At the HSE06 level, a Pb dopant on a Zn site (Pb_Zn) in MgSe₈Zn₇ (space group F-43m) (atomically ordered alloy, substitution at the 4b Wyckoff site, 4 neighbouring Se atoms, average site–Se distance 2.47 Å) shows a shortest Pb–Se bond length, q = +2 of 2.65 Å, an off-center displacement of Pb (charge state +2) of 0.04 Å, a shortest Pb–Se bond length, q = +1 of 2.76 Å, an off-center displacement of Pb (charge state +1) of 0.02 Å, a shortest Pb–Se bond length, q = 0 of 2.82 Å and an off-center displacement of Pb (charge state 0) of 0.13 Å.